First-principles data

Ga(NCS)(H2O)5²⁺ (aq), octahedral, singlet, ligand bound by 1 N; ligand, in any protonation state: thiocyanate by ωB97M-V/SMD//B3LYP-D4 with no outer waters => Ga–N(ligand) WBI 0.58, minimum Ga–water Wiberg bond order 0.38, largest Wiberg index between gallium and any aqua ligand 0.39